First-principles data

Calculations on the (110) surface of SnPtGe (F-43m) (8.8 Å film) with HISS (remark: doubtful: it includes the strain energy of another functional's geometry) yield a surface energy of 0.7 J/m².
With rVV10, we obtain for an arsenic dopant on a selenium site (site 3 of 4) in Hf3TiSe8 (P2/m) (12.5% As doping) a density of states within about 0.4 eV of the Fermi level of 0.295 states/eV per atom.